DFT results

At the DFT-r2SCAN level, V7CrFe8Sb8 (#216) shows a bulk elastic modulus of 70 GPa.
According to DFT-r2SCAN, the Zr3NiAl2N(110) surface (#227) (spin-unpolarized) has a γ_surf of 2.16 J m⁻².
At the r²SCAN+rVV10 level, MgHg2CdTe4 (I-42m) shows a crystal density of 6.34 g/cm3, a ΔE vs. competing phases of 11 meV atom⁻¹ and an atomization energy per atom of 2.29 eV atom⁻¹.
According to r²SCAN+rVV10, Be6Al4Si8C11N4 (#8) has a crystal density of 3.08 g/cm3, a ΔE vs. competing phases of 51 meV atom⁻¹ and an atomization energy per atom of 6.07 eV atom⁻¹.
According to an independent-particle absorption spectrum (r²SCAN+U, shifted to HSE06's gap), NiMn2O4 (P4122) (gap: HSE06, wavelength: 589, thickness: 500) has a theoretical optical absorption edge minus bandgap of 0.32 eV, an optical constant n at 589 nm of 2.93 and a birefringence at a wavelength of 589 nm of 0.039.
At the r²SCAN+rVV10 level, Fe2HfGe (#225) shows a crystal density of 11.64 g/cm3, a ΔE vs. competing phases of 257 meV atom⁻¹ and an atomization energy per atom of 5.33 eV atom⁻¹.
At the DFT-HSE06 level, cupric chloride (CuCl2) (#62) shows a theoretical E_g of 2.51 eV.
At the DFT-r2SCAN level, Si2OS3 (#118) shows a highest Γ-point phonon frequency without LO–TO splitting of 1116 cm-1, a phonon frequency ω of the strongest Raman-active mode with 120 < ω < 400 cm⁻¹ of 389 cm-1, a Raman scattering efficiency of the strongest peak in the 120–400 cm⁻¹ range of 434.1 10⁻⁹ per cm and steradian, a fraction of the full spectrum's integrated Raman intensity due to the strongest line from 120 to 400 cm⁻¹ of 40 % and a total Raman efficiency S_tot in the 120–400 cm⁻¹ window without LO lines of 924.4 10⁻⁹ per cm and steradian.
According to DFT-r2SCAN, NaMn2Te3 (C2/m) has a crystal density of 4.48 g/cm3, a ΔE vs. competing phases of 60 meV atom⁻¹ and an atomization energy per atom of 3.04 eV atom⁻¹.
At the DFT-HSE06 level, CrB2P4 (#194) shows a net magnetic moment μ of 0.00 Bohr magnetons per atom.
At the Slack's formula on r²SCAN's elastic constants level, TiGeO4 (#119) shows a lattice thermal conductivity at 300 K from the Slack model of 11.5 W/(m·K).
According to Eliashberg theory (on r²SCAN's linear response, with PBEsol's spin-orbit correction), MgZr5Sb2 (#115) (spin-orbit: if heavy) has a T_c from the isotropic Eliashberg equations using r2SCAN with any SOC correction applied of 2.9 K, a superconducting transition temperature from anisotropic Eliashberg theory in r2SCAN, including any correction for spin-orbit coupling of 3.1 K, a dimensionless e-ph coupling constant of 0.62, an ω_log of 14.8 meV, a r2SCAN electronic specific heat coefficient γ, including any spin-orbit correction of 21.69 mJ/(mol K²) and an intrinsic London penetration depth from r²SCAN, with any correction for spin-orbit coupling of 77 nm.